PBE0-D4//rev-vdW-DF2 run on gaseous Zn4(dmae)4(Me)4 in the saturated vapor over solid Zn4(dmae)4(Me)4, molecular solid, P42/n, 2 f.u. per primitive cell (remark: the same calculation in rev-vdW-DF2 missed its lab check on differences between like compounds; melting and decomposition are ignored; this method overstates metal-organics' vapor pressures, on average over tenfold) finished: vapor mole fraction yi at P_sat = 1 Torr = 0.97
transition-state theory on r²SCAN+rVV10 run on clean Ru(0001), (benzene)(1,3-cyclohexadiene)ruthenium adsorbed on a full inhibitor layer of bis(dimethylamino)dimethylsilane (bound by SiMe2(NMe2)2 → SiC6H17N2* + ½ H2; 1.9 per nm²), 1.57 nm² surface unit cell, gas-phase pressure of 10 Pa (remark: not checked against measurements; with estimated vibrations) finished: log10(θ) at adsorption-desorption equilibrium for the intact molecule, 250 °C, reactions ignored = -7.3
HSE06 on r²SCAN geometries run on amorphous In-Ga-Zn oxide (In:Ga:Zn = 1:2:1), Zn atom (bonded to 4 O at 1.87 to 2.26 Å), defect-free, quenched sample 4 (remark: such values missed their lab check; a learned potential made the glass) finished: electric quadrupole interaction constant C_Q(⁶⁷Zn) = 40.4 MHz
r²SCAN+rVV10 run on a-TiO2 slab with 4.1 surface OH per nm², reaction O-H* + MoO2Cl2 → O-MoO2Cl* + HCl at a full inhibitor layer of (dimethylamino)trimethylsilane (bound by SiMe3(NMe2) + H* → SiC3H9* + C2H7N; 3.4 per nm²), less one molecule per cell,, lateral cell area: 1.46 nm² (remark: not checked against measurements; one patch of a glass that a learned potential made) finished: ΔE‡ relative to the separated reactants = -0.31 eV, activation barrier from the adsorbed state = 0.53 eV, inhibitor-induced shift in transition-state energy (inhibited minus uninhibited surface, each at its best site) = 0.56 eV, E(adsorbed products) − E(separated reactants) = -0.65 eV, reaction energy including product desorption, relative to the separated reactants = -0.44 eV
HSE06 on r²SCAN geometries run on non-crystalline InGaZnO4, O atom (bonded to 1 In, 2 Ga and 1 Zn; 2.90 Å from the defect) at an O vacancy holding one H (charge +1; as H on metal; the missing O was bonded to 2 Ga and 1 Zn; nearest metals Ga at 1.8 Å, Zn at 1.8 Å, Ga at 2.9 Å, Zn at 3.8 Å and Ga at 3.9 Å) (remark: such values missed their lab check; a learned potential made the glass) finished: ¹⁷O C_Q = 3.35 MHz
transition-state theory on r²SCAN+rVV10 run on clean W(110), reaction [C5H7O2]* + Mo(MeCp)(CO)2(NO) → [C5H7O2]Mo(MeCp)(CO)(NO)* + CO (Mo(MeCp)(CO)2(NO) = dicarbonyl(methylcyclopentadienyl)(nitrosyl)molybdenum) at a full inhibitor layer of acetylacetone (enol) (bound by Hacac → C5H7O2* + ½ H2; 2.7 per nm²), 1.48 nm² surface unit cell, gas-phase pressure of 10 Pa (remark: not checked against measurements; a spectator ligand has slipped on or left its metal; an unconfirmed saddle; with estimated vibrations) finished: lg(A/s⁻¹) for the forward reaction of the adsorbed reactant, T = 250 °C = 8.9, base-10 logarithm of the unimolecular rate constant from the adsorbed state in s⁻¹ at 250 °C = -13.3
RPBE//rev-vdW-DF2 run on an adlayer of atomic I on Si-terminated tetragonal WSi2(112), 1.24 nm² cell (remark: not checked against measurements; the surface itself rearranges) finished: adsorbate formation energy averaged over the layer, 5.6 nm⁻², with the chemical potential set by I2(g) = -0.98 eV, adsorbate formation energy averaged over the layer, 6.4 nm⁻², with the chemical potential set by I2(g) = -0.80 eV, adsorbate formation energy averaged over the layer, 7.2 nm⁻², with the chemical potential set by I2(g) = -0.66 eV, adsorbate formation energy averaged over the layer, 8.0 nm⁻², with the chemical potential set by I2(g) = -0.50 eV, adsorbate formation energy averaged over the layer, 8.8 nm⁻², with the chemical potential set by I2(g) = -0.29 eV, adsorbate formation energy averaged over the layer, 9.6 nm⁻², with the chemical potential set by I2(g) = -0.11 eV
harmonic transition-state theory on rev-vdW-DF2 run on CH2NH2* dissociation to CH2* + NH2* over the Ru/Si-terminated CsCl-type RuSi(110) slab (remark: this method missed its lab check on barriers; the barrier may be too low, as DFT didn't follow the whole path) finished: decadic logarithm of the forward rate coefficient in s⁻¹ at 200 °C = 1.1, decadic logarithm of the forward rate coefficient in s⁻¹ at 300 °C = 3.3, decadic logarithm of the forward rate coefficient in s⁻¹ at 400 °C = 4.9, 300 °C reverse rate constant per site at unit coverages, log10(k/s⁻¹) = 5.3
r²SCAN+rVV10 run on initially bare Al(111), after adsorbing 7.3 S per nm², reaction S(g) → S(surface), 0.83 nm² cell (remark: this method missed its lab check; a rebuilt layer, which a real surface needn't reach) finished: average reaction energy from zero to this coverage = -5.00 eV
r²SCAN+rVV10 run on In2O3(111) (bixbyite, Ia-3, clean surface), etch step HCl(g) → Cl (on 2 In) + H (on 1 O) (HCl splitting its H-Cl bond, starting over In and O), periodic slab with a lateral area of 1.78 nm² (remark: not checked against measurements) finished: E_rxn (product minus isolated reactants) = -2.80 eV
transition-state theory on rev-vdW-DF2//r²SCAN+rVV10 run on hydroxylated m-ZrO2(-111) slab carrying 4.5 bridging OH per nm², reaction O-H* + HfCl4 → O-HfCl3* + HCl at a full inhibitor layer of acetylacetone (enol) (bound by Hacac + OH* → C5H7O2* + H2O; 3.0 per nm²), less one molecule per cell,, 1.33 nm² surface unit cell, gas-phase pressure of 10 Pa (remark: not checked against measurements; a lower path may exist; from a constrained structure, not a true saddle; the reference layer relaxed to a lower form; the top may be a constrained point on the way into the layer; with estimated vibrations) finished: Arrhenius parameter Ea for the rate constant from the adsorbed state at 250 °C = 0.71 eV, base-10 logarithm of the unimolecular rate constant from the adsorbed state in s⁻¹ at 250 °C = 6.6, log10 of the reaction probability per impingement at T = 250 °C = 0.0
rev-vdW-DF2 run on ScB12 (Fm-3m) finished: top of the phonon spectrum, neglecting LO/TO splitting = 1096 cm^-1, zero-point energy = 0.116 eV atom⁻¹, phonon entropy at 298 K per mole of formula units = 123.9 J/(mol K)